| Formula | Symmetry | Case | Functional | Result |
|---|---|---|---|---|
| SrSc2O4 | Pnma | (101) surface plane, top layer O, then ScO, half a layer of O and SrO, from the bulk band edges | HSE06 | electron affinity 2.2 eV |
| Ni3Si0.75Ga0.25 | Pm-3m | randomly mixed alloy | r2SCAN | average Ni–Si bond length 2.45 Å; average Ni–Ga bond length 2.49 Å |
| MgCo2Si | P4/mmm | (001) surface plane, top layer half a layer of Mg, then Co | r2SCAN | work function 3.2 eV |
| LaNiZn | P-62m | (10-10) surface plane, top layer half a layer of Zn, then Ni | r2SCAN | work function 3.4 eV |
| SrAs2O6 | P-31m | - | r2SCAN with HSE06 band edges | p-type limit of E_F − E_V 1.55 eV; depth of the n-type pinning level below E_C 0.85 eV |
| Cu3NbSe2S2 | Cmm2 | point defect Co_Nb | HSE06 | (+/0) charge transition level above the VBM 0.10 eV; (+/0) charge transition level below the CBM 2.21 eV; (0/-) charge transition level above the VBM 0.49 eV; (0/-) charge transition level below the CBM 1.83 eV; (-/2-) charge transition level above the VBM 1.92 eV; (-/2-) charge transition level below the CBM 0.40 eV |
| YSc3(BO3)4 | R32 | (01-12) surface, ending in half a plane of O over YBO (out of YScB2O2), half a plane of O and O, from the bulk band edges | r2SCAN | electron affinity 1.9 eV |
| Ge(SeO3)2 | P21/c | Cl on O's site, site 4e at 0.29 0.71 0.59, in the growth that favours it most | r2SCAN with HSE06 band edges | formation energy at the VBM for charge state +1 -0.33 eV; formation energy at the VBM for charge state 0 2.48 eV; formation energy at the VBM for charge state -1 6.53 eV |
| Ra2SrN2 | P-3m1 | - | r2SCAN+rVV10 | monolayer IP 2.15 eV; electron affinity of the monolayer 2.08 eV; monolayer thickness excluding van der Waals radii 6.07 Å; layer strain upon isolation from the bulk 0.0 %; d_interlayer (bulk) 10.14 Å; minimum interlayer atom–atom distance 4.66 Å |
| alpha-KMo2O2(PO4)(P2O7) | - | (11-1) surface plane, top layer half a layer of K, then O, from the bulk band edges | HSE06 | electron affinity 2.9 eV |
| CoPd2Se2 | Ibam | (110) surface plane, top layer 2 Pd, then Se | r2SCAN | work function 4.4 eV |
| ordered GaAs0.25P0.75 | P-43m | point defect Mg_Ga | HSE06 | (0/-) charge transition level above the VBM 0.05 eV; (0/-) charge transition level below the CBM 1.89 eV |